Calculated properties

1. otherwise pristine Si(001)-2×1 surface except for one Ge atom located just underneath the site, reaction H* + H* → H2(g) (recombinative desorption) at the two atoms of one dimer (Si-H and Si-H), periodic surface cell, 2.36 nm²: HSE06-D3(BJ)//r2SCAN+rVV10 (remark: r2SCAN+rVV10 missed its lab check on barriers) E_act 2.44 eV, ΔE‡_rev (adsorbed products) 0.51 eV
2. Si(111) covered with adsorbed chlorine, reaction GeCl2(g) + Cl* → GeCl3* (insertion in a surface bond) at a surface Si atom, slab area 1.15 nm² per cell: HSE06-D3(BJ)//r2SCAN+rVV10 with a CCSD(T) cluster correction (remark: not checked against measurements) E(TS) − E(adsorbed reactants) 1.69 eV, relative energy of the TS (separated reactants = 0) 1.33 eV, activation energy of the backward reaction 0.89 eV, overall reaction barrier, taken as the largest uphill energy difference from any earlier to any later state 1.69 eV
3. bare Si(001)-(2×1) surface, biaxial strain +3.0%, reaction C (adatom) + Si (top layer) → C (top layer) + Si (adatom) (an adatom's exchange into the top layer), periodic surface cell, 2.51 nm²: rev-vdW-DF2//r2SCAN+rVV10 (remark: not checked against measurements; a bare dimer is flat rather than buckled in some state; on this stretched face a flat dimer may be lower) E_act 0.89 eV, barrier for the reverse reaction 1.13 eV
4. alpha-cristobalite SiO2 (101) surface, single silanol coverage 4.9 /nm², reaction O-Zr(C5H5)(NMe2)2* + O3 → O-Zr(C5H5)(NMe2)(NMeCH2-OOOH)* (oxidant's insertion; following O-H* + ZrCp(NMe2)3 → O-Zr(C5H5)(NMe2)2* + HNMe2; the grafted Zr is bonded to one O of the surface), periodic surface cell, 1.63 nm²: rev-vdW-DF2//r2SCAN+rVV10 (remark: not checked against measurements; a lower path may exist; an electron probably moves on adsorption; one determinant describes ozone poorly; the surface has already gained unpaired spins) surface reaction barrier from the adsorbed reactant, E_act 0.40 eV